Task: estimate the DFT (PBEsol) result for Ru4Al3Si (ruthenium aluminum silicide) (Im-3m).
Answer: V/N 12.9 Å³/atom

Task: estimate the DFT-LDA result for half-Heusler MgCuSn.
Answer: formation enthalpy -0.23 eV/atom

Task: estimate the DFT (PBEsol) result for ordered Sc0.25Al0.5Ga0.25N (R-3m).
Answer: harmonic average of the effective mass of holes over crystal directions 0.703 m0

Q: What does DFT (PBE) give for gallium antimonide (+1.5% (110) biaxial strain, out-of-plane dimension fixed)?
A: The energy relative to the unstrained structure is 4.571 meV atom⁻¹ and the average in-plane normal stress (+ tensile, − compressive) is 1.557 GPa.